Compound & System & Functional & Remark & Result \\
\hline
one carbon atom introduced into the amorphous MoN structure & one amorphous cell, energetically most favourable site, Mo 2.02 Å, Mo 2.07 Å, Mo 2.07 Å, Mo 2.12 Å, Mo 2.16 Å nearby, zero-point energy excluded & PBEsol on rescaled r2SCAN geometries & not checked against measurements; a most stable site has a host atom moved to another place, and a lower one may have been missed; a learned potential made the glass & solution energy at the most stable site (per atom, from diamond) 0.05 eV \\
one carbon atom introduced into the amorphous TaC structure & one amorphous cell, energetically most favourable site, Ta 2.12 Å, Ta 2.16 Å, Ta 2.27 Å, Ta 2.29 Å, Ta 2.34 Å nearby, zero-point energy excluded & PBEsol on rescaled r2SCAN geometries & not checked against measurements; a learned potential made the glass & solution energy at the most stable site (per atom, from diamond) -0.11 eV \\
one fluorine atom introduced into the amorphous Ta36Si14N50 structure & one supercell, lowest-energy site, Ta at 2.14 and 2.21 Å and N at 2.57 Å, without ZPE & r2SCAN & not checked against measurements; a most stable site has a host atom moved to another place, and a lower one may have been missed; a learned potential made the glass & solution energy at the most stable site (per atom, from F2 gas) -4.27 eV \\
an extra Cl atom in amorphous Ti35Al15N50 & in one cell, at the most stable site, with nearby atoms Al 2.30, Ti 2.59, Ti 2.60, Al 2.77 Å away, without zero-point energy & PBEsol on rescaled r2SCAN geometries & not checked against measurements; a site's energy may be too low, if the glass itself settled; a cell of the glass isn't fully settled; a most stable site has a host atom moved to another place, and a lower one may have been missed; a learned potential made the glass & solution energy at the most stable site (per atom, from Cl2 gas) -2.36 eV \\
one oxygen atom introduced into the amorphous Ti47N33O20 structure & averaged over structural models, ZPE neglected & r2SCAN & not checked against measurements; the glass itself settled at a site, which makes this unsure; a cell of the glass isn't fully settled; a most stable site has a host atom moved to another place, and a lower one may have been missed; a learned potential made the glass & solution energy at the most stable site (per atom, from triplet O2 gas) -4.95 eV \\
an extra B atom in amorphous Ti35Al15N50 & in one cell, at the most stable site, with nearby atoms N 1.52, Al 2.17, Ti 2.28, Ti 2.45, Ti 2.56, Ti 2.57, Ti 2.67 Å away, without zero-point energy & PBEsol on rescaled r2SCAN geometries & not checked against measurements; a most stable site has a host atom moved to another place, and a lower one may have been missed; a learned potential made the glass & solution energy at the most stable site (per atom, from α-rhombohedral B) -0.12 eV \\
one helium atom introduced into the amorphous WN structure & in one cell, at the most stable site, with nearby atoms N 2.33, N 2.38, N 2.39, N 2.41, N 2.42, N 2.42, N 2.48, W 2.69, W 2.87, W 2.89, W 2.94, W 2.96, W 3.21, W 3.22 Å away, without zero-point energy & r2SCAN & not checked against measurements; a learned potential made the glass & solution energy at the most stable site (per atom, from He gas) 0.86 eV \\
an extra C atom in amorphous Ta50N32O18 & in one cell, at the most stable site, with nearby atoms Ta 2.13, Ta 2.17, Ta 2.17, Ta 2.18, Ta 2.38, Ta 2.41 Å away, without zero-point energy & r2SCAN & not checked against measurements; a most stable site has a host atom moved to another place, and a lower one may have been missed; a learned potential made the glass & solution energy at the most stable site (per atom, from diamond) -0.74 eV \\
one chlorine atom introduced into the amorphous Ta50C25N25 structure & one simulation cell, energetically preferred site, three Ta atoms at 2.49, 2.53 and 3.08 Å, ZPE neglected & PBEsol on rescaled r2SCAN geometries & not checked against measurements; a site's energy may be too low, if the glass itself settled; a most stable site has a host atom moved to another place, and a lower one may have been missed; a learned potential made the glass & solution energy at the most stable site (per atom, from Cl2 gas) -1.64 eV \\
one chlorine atom introduced into the amorphous W2N structure & averaged over structural models, ZPE neglected & RPBE on rescaled r2SCAN geometries & not checked against measurements; the glass itself settled at a site, which makes this unsure; a cell of the glass isn't fully settled; a most stable site has a host atom moved to another place, and a lower one may have been missed; a learned potential made the glass & solution energy at the most stable site (per atom, from Cl2 gas) 0.56 eV \\
an extra N atom in amorphous Ta50Si20N30 & in one cell, at the most stable site, with nearby atoms Ta 1.95, Ta 2.08, Ta 2.16, Ta 2.17 Å away, without zero-point energy & r2SCAN & not checked against measurements; the glass itself settled at a site, which makes this unsure; a learned potential made the glass & solution energy at the most stable site (per atom, from N2 gas) -1.70 eV \\
one nitrogen atom introduced into the amorphous TaC structure & one amorphous cell, energetically most favourable site, Ta 2.09 Å, Ta 2.10 Å, Ta 2.21 Å, Ta 2.23 Å, Ta 2.45 Å nearby, zero-point energy excluded & PBEsol on rescaled r2SCAN geometries & not checked against measurements; the glass itself settled at a site, which makes this unsure; a cell of the glass isn't fully settled; a most stable site has a host atom moved to another place, and a lower one may have been missed; a learned potential made the glass & solution energy at the most stable site (per atom, from N2 gas) -2.51 eV \\
one argon atom introduced into the amorphous Ta4N5 structure & averaged over structural models, ZPE neglected & RPBE on rescaled r2SCAN geometries & not checked against measurements; a most stable site has a host atom moved to another place, and a lower one may have been missed; a cell of the glass isn't fully settled; a learned potential made the glass & solution energy at the most stable site (per atom, from Ar gas) 3.19 eV \\
one chlorine atom introduced into the amorphous Mo2C structure & in one cell, at the most stable site, with nearby atoms Mo 2.34, Mo 2.41, Mo 2.44, Mo 2.54, Mo 2.70, Mo 2.95, Mo 2.99 Å away, without zero-point energy & RPBE on rescaled r2SCAN geometries & not checked against measurements; the glass itself settled at a site, which makes this unsure; a most stable site has a host atom moved to another place, and a lower one may have been missed; a learned potential made the glass & solution energy at the most stable site (per atom, from Cl2 gas) 1.62 eV \\
one helium atom introduced into the amorphous Ru50Ta50 structure & in one cell, at the most stable site, with nearby atoms Ta 1.96, Ru 2.42, Ru 2.56 Å away, without zero-point energy & RPBE on rescaled r2SCAN geometries & not checked against measurements; a site's energy may be too low, if the glass itself settled; a learned potential made the glass & solution energy at the most stable site (per atom, from He gas) 2.84 eV \\
one helium atom introduced into the amorphous Ti42Si8N50 structure & in one cell, at the most stable site, with nearby atoms Ti 2.34, N 2.52, N 2.80 Å away, without zero-point energy & r2SCAN & not checked against measurements; a cell of the glass isn't fully settled; a most stable site has a host atom moved to another place, and a lower one may have been missed; a learned potential made the glass & solution energy at the most stable site (per atom, from He gas) 0.47 eV \\
one helium atom introduced into the amorphous W2N structure & in one cell, at the most stable site, with nearby atoms N 2.14, N 2.26, N 2.38, N 2.45, W 2.57, W 2.82, W 2.85, W 2.86, W 2.95, W 3.23, W 3.23, W 3.27 Å away, without zero-point energy & RPBE on rescaled r2SCAN geometries & not checked against measurements; a cell of the glass isn't fully settled; a learned potential made the glass & solution energy at the most stable site (per atom, from He gas) 1.12 eV \\
one fluorine atom introduced into the amorphous Ta50N32O18 structure & one supercell, lowest-energy site, Ta at 2.05 and 2.08 Å and O at 2.69 Å, without ZPE & RPBE on rescaled r2SCAN geometries & not checked against measurements; a site's energy may be too low, if the glass itself settled; a cell of the glass isn't fully settled; a most stable site has a host atom moved to another place, and a lower one may have been missed; a learned potential made the glass & solution energy at the most stable site (per atom, from F2 gas) -3.69 eV \\
one oxygen atom introduced into the amorphous W2C structure & single-cell value, strongest binding site, W neighbor distances 2.02/2.05/2.09/2.16 Å, w/o ZPE & RPBE on rescaled r2SCAN geometries & not checked against measurements; a most stable site has a host atom moved to another place, and a lower one may have been missed; a learned potential made the glass & solution energy at the most stable site (per atom, from triplet O2 gas) -2.33 eV \\
one helium atom introduced into the amorphous Ta2N structure & in one cell, at the most stable site, with nearby atoms Ta 1.98, N 2.37, Ta 2.50 Å away, without zero-point energy & RPBE on rescaled r2SCAN geometries & not checked against measurements; a most stable site has a host atom moved to another place, and a lower one may have been missed; a learned potential made the glass & solution energy at the most stable site (per atom, from He gas) 1.45 eV \\
one nitrogen atom introduced into the amorphous Mo2C structure & in a single cell, at the most stable site, nearest Mo atoms at 2.11, 2.12, 2.16, 2.20, 2.26, 2.35 Å, bare DFT energy without ZPE & r2SCAN & not checked against measurements; a most stable site has a host atom moved to another place, and a lower one may have been missed; a learned potential made the glass & solution energy at the most stable site (per atom, from N2 gas) -1.03 eV \\